Calculated properties

crystal & space group & case & functional & D(E) averaged from about 0.4 eV below to about 0.4 eV above E$_F$ [states/eV per atom] \\
\hline
Ga$_7$PdY$_2$ & P$\bar{4}$m2, #115 & neutral Ga vacancy (V$_\text{Ga}$) (site 5 of 5), 30-atom cell & hybrid DFT (HSE06) & 0.271 \\
Hf$_2$Pt$_3$Se$_5$Te$_5$ & Cm, #8 & substitutional As impurity at the Se site (As$_\text{Se}$) (site 1 of 5), 1 in 10 & DFT (LDA) & 0.215 \\